* Ge, nearest-neighbor P_Ge–V_Ge pair, at the measured lattice, charge -2, spin 1/2, about Cs symmetry, nucleus: Ge with 4 Ge at 2.45 to 2.46 Å, 4.29 Å from the atom with the most spin, mean of 2 alike: PBEsol on HSE06 geometries (remark: probably depends on the cell's size; sensitive to the k-mesh) integrated spin magnetization in the atom's Voronoi volume 0.019 electrons
* low quartz (SiO2), nearest-neighbor Mg_Si–Sn_Si pair, charge -1, spin 1/2, about C1 symmetry, nucleus: Si with 4 O at 1.61 to 1.62 Å, 5.42 Å from the atom with the most spin: PBEsol on HSE06 geometries (remark: HSE06, which gave the structure, may spread the hole too far) integrated spin magnetization in the atom's Voronoi volume 0.000 electrons